Simulation summary

| Formula | Space group | Case | lab value | Theory | Rigidity modulus [GPa] | Young's modulus (Y) [GPa] |
|---|---|---|---|---|---|---|
| RuAl2 | Fddd | - | - | PBE | 104 | 258 |
| chromium vanadium nitride CrV<sub>3</sub>N<sub>4</sub> | P-6m2, No. 187 | - | - | PBE | 262.8 | 627 |
| Cr1 O6 Si1 Ta1 | P4<sub>2</sub>nm, No. 102 | - | - | r2SCAN+U | 141 | 358 |
| Ni2TiAl | Fm-3m | - | Ni2TiAl (phase not stated): Young's modulus = 262.3 GPa (reaction phase in brazed joint, nanoindentation) | r2SCAN | 71 | 189 |
| BiSbAs2 | R3m | - | - | r2SCAN | 24 | 59 |
| C15 HfW<sub>2</sub> | Fd-3m, No. 227 | - | - | PBE | 95 | 249 |
| Th<sub>2</sub>ReOs<sub>3</sub> intermetallic | Amm2, No. 38 | - | - | r2SCAN | 39.3 | 111 |
| Cl4 Cs1 O1 Pa1 | P4/mcc, No. 124 | no spin | - | r2SCAN | 9.7 | 24.7 |